Sr,Ta:Hf0.5Zr0.5O2, orthorhombic Pbcn, 3.12% Sr + 6.25% Ta on cation sites, stress-free, one quasi-random Zr15Hf14Ta2SrO64 cell | r2SCAN+rVV10 | ECN(Sr) 6.0 | mean bond distance of Sr to its bonded neighbours 2.385 angstrom | ECN(O) 2.8 | mean bond distance of O to its bonded neighbours 2.082 angstrom